Computed values

Q: What does HSE06 on r²SCAN geometries give for a Ga atom (bonded to 5 O; 3.87 Å from the defect) at interstitial H (charge +1; as a hydroxyl; nearest metals Ga at 2.4 Å, Ga at 2.5 Å, Ga at 2.9 Å, In at 3.0 Å and Ga at 3.1 Å) in amorphous In-Ga-O with In:Ga = 1:5 (remark: such values missed their lab check; a learned potential made the glass; includes a lasting rearrangement of the glass)?
A: The NQCC C_Q for Ga-71 is 10.2 MHz.

Task: estimate the DFT (r2SCAN) result for a Ga atom (bonded to 4 O; 2.86 Å from the defect) at interstitial H (charge -1; as H on metal; nearest metals Zn at 1.6 Å, Zn at 1.8 Å, Ga at 2.9 Å, Zn at 3.2 Å and Zn at 3.3 Å) in amorphous Ga-Zn oxide (Ga:Zn = 1:1) (remark: such values missed their lab check; a learned potential made the glass; usually not the lowest form at this charge; the sign means little, as η is near 1).
Answer: NQCC C_Q for Ga-71 -10.5 MHz and electric field gradient asymmetry parameter 0.93

Q: What does DFT (r2SCAN) give for a Ga atom (bonded to 4 O at 1.86 to 1.87 Å) in amorphous Ga-Zn-O with Ga:Zn = 1:2 (quenched structure 3, no defects) (remark: such values missed their lab check; a learned potential made the glass; the sign means little, as η is near 1)?
A: The NQCC C_Q for Ga-71 is 10.4 MHz and the electric field gradient asymmetry parameter is 0.99.

Q: What does LAK on r²SCAN geometries give for a Ga atom (bonded to 4 O; 3.49 Å from the defect) at an O vacancy (charge 0; the missing O was bonded to 3 Zn; nearest metals Zn at 1.6 Å, Zn at 1.7 Å, Zn at 2.1 Å, Zn at 3.0 Å and Zn at 3.0 Å) in a-InGaZnO (In:Ga:Zn = 1:1:4) (remark: such values missed their lab check; a learned potential made the glass)?
A: The NQCC C_Q for Ga-71 is -12.1 MHz.

Q: What does LAK on r²SCAN geometries give for a Ga atom (neighbours O at 1.81, 1.82, 1.83 and 1.89 Å; nearest metal Ga at 3.14 Å; 2.42 Å from the defect) at interstitial H (charge +1; as a hydroxyl; nearest metals Ga at 2.4 Å, Ga at 2.4 Å, Ga at 2.8 Å, Ga at 3.0 Å and Ga at 3.1 Å) in amorphous Ga-Zn oxide (Ga:Zn = 5:1) (remark: such values missed their lab check; a learned potential made the glass)?
A: The NQCC C_Q for Ga-71 is 14.9 MHz and the electric field gradient asymmetry parameter is 0.69.

Q: What does HSE06 on r²SCAN geometries give for a Ga atom (with a share of the trapped electrons; neighbours O at 1.90, 1.90, 1.93 and 1.95 Å; nearest metal In at 2.96 Å; 1.85 Å from the defect) at an O vacancy (charge 0; the missing O was bonded to 3 In and 1 Ga; nearest metals In at 1.7 Å, Ga at 1.8 Å, In at 2.2 Å, In at 2.6 Å and Ga at 3.0 Å) in amorphous In-Ga-O with In:Ga = 1:1 (remark: such values missed their lab check; a learned potential made the glass)?
A: The NQCC C_Q for Ga-71 is -9.8 MHz and the electric field gradient asymmetry parameter is 0.65.

Task: estimate the HSE06 on r²SCAN geometries result for a Ga atom (bonded to 4 O; 3.89 Å from the defect) (the higher in coupling of 2 such) at an O vacancy holding one H (charge +1; as H on metal; the missing O was bonded to 1 In and 2 Zn; nearest metals Zn at 1.9 Å, Zn at 1.9 Å, In at 2.8 Å, Ga at 3.2 Å and Ga at 3.4 Å) in amorphous In-Ga-Zn oxide (In:Ga:Zn = 1:1:2) (remark: such values missed their lab check; a learned potential made the glass).
Answer: NQCC C_Q for Ga-71 29.9 MHz

Q: What does HSE06 on r²SCAN geometries give for a Ga atom (bonded to 4 O; 2.73 Å from the defect) at interstitial H (charge +1; as a hydroxyl; nearest metals Ga at 2.3 Å, Ga at 2.4 Å, Ga at 2.7 Å, Ga at 3.0 Å and Ga at 3.0 Å) in amorphous In-Ga-Zn oxide (In:Ga:Zn = 1:4:1) (remark: such values missed their lab check; a learned potential made the glass)?
A: The NQCC C_Q for Ga-71 is 22.4 MHz.

Task: estimate the DFT (r2SCAN) result for a Ga atom (bonded to 5 O; 2.96 Å from the defect) at interstitial H (charge -1; as a hydroxyl; nearest metals In at 2.6 Å, In at 2.6 Å, Ga at 2.7 Å, In at 2.7 Å and Ga at 3.0 Å) in a-InGaZnO (In:Ga:Zn = 3:2:1) (remark: such values missed their lab check; a learned potential made the glass; it may ionize in a larger cell; metals trap two of the electrons, and in HSE06 such forms are almost never as stable as charge +1).
Answer: NQCC C_Q for Ga-71 -16.3 MHz and electric field gradient asymmetry parameter 0.46

Task: estimate the HSE06 on r²SCAN geometries result for a Ga atom (bonded to 4 O; 3.54 Å from the defect) at an O vacancy (charge +2; the missing O was bonded to 1 In, 2 Ga and 1 Zn; nearest metals In at 2.2 Å, Ga at 2.3 Å, Ga at 2.3 Å, Zn at 2.4 Å and Ga at 3.2 Å) in a-InGaZnO (In:Ga:Zn = 1:2:1) (remark: such values missed their lab check; a learned potential made the glass; includes a lasting rearrangement of the glass).
Answer: NQCC C_Q for Ga-71 15.6 MHz

Q: What does HSE06 on r²SCAN geometries give for a Ga atom (bonded to 5 O; 3.62 Å from the defect) (the higher in coupling of 2 such) at an O vacancy (charge 0; the missing O was bonded to 1 In and 2 Ga; nearest metals In at 1.3 Å, Ga at 1.8 Å, Ga at 2.4 Å, In at 3.3 Å and Zn at 3.5 Å) in a-InGaZnO (In:Ga:Zn = 2:3:1) (remark: such values missed their lab check; a learned potential made the glass; the sign means little, as η is near 1)?
A: The NQCC C_Q for Ga-71 is -10.8 MHz.

Q: What does LAK on r²SCAN geometries give for a Ga atom (bonded to 4 O; 3.54 Å from the defect) at an O vacancy (charge 0; the missing O was bonded to 3 Ga; nearest metals Ga at 1.4 Å, Ga at 1.6 Å, Ga at 2.0 Å, Zn at 3.4 Å and Ga at 3.5 Å) in amorphous Ga-Zn-O with Ga:Zn = 2:1 (remark: such values missed their lab check; a learned potential made the glass; the sign means little, as η is near 1)?
A: The NQCC C_Q for Ga-71 is -7.9 MHz.

Q: What does DFT (r2SCAN) give for a Ga atom (bonded to 5 O; 3.68 Å from the defect) at an O vacancy with one H 2.1 Å away (charge -1; as H on metal; the missing O was bonded to 3 Ga; the metals nearest to the vacant site are Ga at 1.4 Å, Ga at 1.6 Å, Ga at 2.2 Å, Ga at 3.2 Å and Ga at 3.6 Å) in amorphous Ga2O3 (remark: such values missed their lab check; a learned potential made the glass; metals trap two of the electrons)?
A: The NQCC C_Q for Ga-71 is 11.3 MHz and the electric field gradient asymmetry parameter is 0.35.

Q: What does LAK on r²SCAN geometries give for a Ga atom (with a share of the trapped electrons; neighbours O at 1.86, 1.88 and 1.89 Å; nearest metal In at 2.74 Å; 1.31 Å from the defect) at an O vacancy with one H 3.6 Å away (charge -1; as H on metal; the missing O was bonded to 3 In and 1 Ga; the metals nearest to the vacant site are Ga at 1.3 Å, In at 1.7 Å, In at 2.6 Å, In at 2.6 Å and In at 3.7 Å) in amorphous In-Ga oxide (In:Ga = 3:1) (remark: such values missed their lab check; a learned potential made the glass; metals trap two of the electrons, and in HSE06 such forms are almost never as stable as charge +1)?
A: The NQCC C_Q for Ga-71 is 36.2 MHz and the electric field gradient asymmetry parameter is 0.27.

Q: What does LAK on r²SCAN geometries give for a Ga atom (bonded to 4 O; 3.36 Å from the defect) at an O vacancy with one H 2.3 Å away (charge -1; as H on metal; the missing O was bonded to 1 In, 1 Ga and 1 Zn; the metals nearest to the vacant site are Ga at 1.6 Å, In at 1.8 Å, Zn at 2.6 Å, Zn at 2.9 Å and Ga at 3.4 Å) in a-InGaZnO (In:Ga:Zn = 2:1:1) (remark: such values missed their lab check; a learned potential made the glass; metals trap two of the electrons, and in HSE06 such forms are almost never as stable as charge +1)?
A: The NQCC C_Q for Ga-71 is 17.0 MHz.

Task: estimate the DFT (r2SCAN) result for a Ga atom (bonded to 4 O; 3.13 Å from the defect) at an O vacancy (charge +2; the missing O was bonded to 1 In and 1 Ga; nearest metals In at 2.3 Å, Zn at 2.9 Å, Ga at 3.1 Å, In at 3.2 Å and In at 3.3 Å) in a-InGaZnO4 model prepared by cooling at 3 K/ps (remark: such values missed their lab check; a learned potential made the glass; includes a lasting rearrangement of the glass).
Answer: NQCC C_Q for Ga-71 21.7 MHz and electric field gradient asymmetry parameter 0.89

Task: estimate the DFT (r2SCAN) result for a Ga atom (bonded to 4 O; 3.13 Å from the defect) at interstitial H (charge +1; as a hydroxyl; nearest metals Ga at 2.3 Å, Ga at 2.4 Å, Zn at 2.5 Å, Zn at 2.9 Å and Ga at 3.1 Å) in a-InGaZnO (In:Ga:Zn = 1:3:2) (remark: such values missed their lab check; a learned potential made the glass; includes a lasting rearrangement of the glass).
Answer: NQCC C_Q for Ga-71 -18.7 MHz and electric field gradient asymmetry parameter 0.79

Q: What does LAK on r²SCAN geometries give for a Ga atom (bonded to 4 O; 3.00 Å from the defect) at interstitial H (charge +1; as a hydroxyl; nearest metals Ga at 2.3 Å, Ga at 2.7 Å, In at 2.7 Å, Ga at 2.8 Å and Ga at 2.9 Å) in amorphous In-Ga-O with In:Ga = 1:2 (remark: such values missed their lab check; a learned potential made the glass; includes a lasting rearrangement of the glass)?
A: The NQCC C_Q for Ga-71 is 7.7 MHz.

Q: What does HSE06 on r²SCAN geometries give for a Ga atom (bonded to 5 O at 1.83 to 2.06 Å) in amorphous In-Ga oxide (In:Ga = 2:1) (defect-free, quenched sample 6) (remark: such values missed their lab check; a learned potential made the glass)?
A: The NQCC C_Q for Ga-71 is -16.4 MHz.

Q: What does LAK on r²SCAN geometries give for a Ga atom (with a share of the trapped electrons; neighbours O at 1.87, 1.88 and 1.98 Å; nearest metal In at 2.64 Å; 1.83 Å from the defect) at an O vacancy (charge 0; the missing O was bonded to 2 In, 1 Ga and 1 Zn; nearest metals In at 1.7 Å, Ga at 1.8 Å, In at 2.7 Å, Zn at 2.7 Å and Ga at 3.6 Å) in a-InGaZnO (In:Ga:Zn = 3:1:2) (remark: such values missed their lab check; a learned potential made the glass)?
A: The NQCC C_Q for Ga-71 is -22.1 MHz and the electric field gradient asymmetry parameter is 0.45.